DFT results

1. Ta2WMoP4 (Pmm2), -0.5% uniaxial strain along [100]: PET-OMAD-S (machine-learned potential) atomic volume 15 A^3/atom
2. cubic ErCu2Y (Fm-3m, No. 225): r²SCAN atomic volume 20 A^3/atom